crystal  space group  system  measured  functional  remark  result
SnSi₃O₈  P3m1, #156  -  -  AM05  -  average electron effective mass 1.02 m0
Pd₃Ni₅Si₈  Cm, #8  under uniaxial strain of +3% in the [001] direction  -  PET-OMat-S (machine-learned potential)  -  elastic strain energy 4.776 meV atom⁻¹; uniaxial normal stress (compression negative) 3.901 GPa
Hf₂ZrTiO₈  C222, #21  -  -  AM05  doubtful: it includes the strain energy of another functional's geometry  ΔE_f -3.31 eV per atom
Ba₂TiNbO₆  P4/mmm, #123  -  -  PBEsol  -  V/N 13.2 Å3/atom
CdMnSSe  R3m, #160  -  -  SevenNet-0 (machine-learned potential)  -  G_VRH 24.83 GPa; Young's modulus E in the Hill approximation 66.76 GPa; C11 109.3 GPa; C12 57.00 GPa; C13 49.53 GPa; C33 113.5 GPa
Ba2BiTaO6  Pmm2  -  -  rev-vdW-DF2  -  average electron effective mass 1.25 m0
ruthenium tetroxide  C2/c, #15  -1.5% biaxial strain parallel to (100)  -  r²SCAN+D3(BJ)  -  calculated E_gap 2.54 eV
Ti₂IrCu  P4/mmm, #123  -  -  MACE-MPA-0 (machine-learned potential)  -  bulk modulus K 154 GPa
GaBAsSb  P3m1  -  -  MACE-MPA-0 (machine-learned potential)  doubtful: the cell is unstable against strain in DFT  G_VRH 14.38 GPa; Young's modulus E in the Hill approximation 39.89 GPa; C11 106.2 GPa; C12 55.47 GPa; C13 36.88 GPa; C33 73.66 GPa
LiSbS₂  C2/c, #15  under uniaxial strain of -0.8% in the [010] direction  -  SevenNet-0 (machine-learned potential)  -  elastic strain energy 0.149 meV atom⁻¹; uniaxial normal stress (compression negative) -0.278 GPa
Ni₂Sn  P6₃/mmc, #194  -  -  PET-OMat-S (machine-learned potential)  -  lowest zone-center optical phonon frequency (negative if imaginary) 33.73 cm^-1
InGa₂AlSe₆  R3, #146  -1.6% biaxial strain parallel to (0001)  -  PBEsol  -  lattice parameter a 6.455 Å; c 17.93 Å; D_calc 5.814 g/cm³; avg. NN distance r_NN 2.518 Å; shortest Se nearest-neighbour distance 2.497 Å; maximum first-shell bond length around selenium 2.832 Å
Sr₃FeWO₇  I4mm, #107  sheared by +1.8% between the [001] and [110] axes  -  PBE  -  net magnetic moment μ 0.32 μB per atom
Sc₇InN₈  P2/m, #10  -  -  PW91  -  calculated E_gap 0.43 eV
Ag2CuSn  Pmn21  at 10 GPa  -  PBEsol  -  maximum first-shell bond length around tin 2.895 Å; (V − V_0)/V_0 -7.231 %
In3Ga2P3As2  Imm2  -1.5% biaxial strain in the (010) plane  -  HSE06  -  calculated E_g (direct) 1.432 eV
Ga₃AlN₄  Amm2, #38  -  Al0.25Ga0.75N (alloy): optical gap = 4.2 eV (film, nanostructure, 10 K, approximate absorption edge, waveguide layer in GaN quantum dot heterostructure, photoluminescence excitation)  HSE06@PBE  -  calculated E_gap 3.53 eV
La₂ScAlO₆  P6̄m2, #187  -  -  SevenNet-0 (machine-learned potential)  -  ΔE_f -3.33 eV per atom
Mg₃Zn₂S₃Se₂  R3m, #160  -  -  revTPSS  -  calculated E_g (direct) 2.265 eV
GaAl₄P₅  I4̄m2, #119  -0.5% biaxial strain parallel to (001)  -  PBE  without LO-TO splitting  top zone-centre optical mode 471 cm^-1
Ni₂In₃  P3̄m1, #164  at 6 GPa  -  r2SCAN  -  density of electronic states g(E) within roughly 0.2 eV on either side of the Fermi level 0.289 states/eV per atom
A-type praseodymium(III) oxide  P3̄m1, #164  under uniaxial strain of -3% in the [11̄00] direction  -  SevenNet-l3i5 (machine-learned potential)  -  elastic strain energy 3.600 meV atom⁻¹; uniaxial normal stress (compression negative) -2.569 GPa
bismuth antimonide  Fm3̄m, #225  -  -  PBE+D3  -  V/N 31.9 Å3/atom
Pb₃HfZr₂O₉  P3m1, #156  -  -  LDA  doubtful: it includes the strain energy of another functional's geometry  ΔE_f -2.97 eV per atom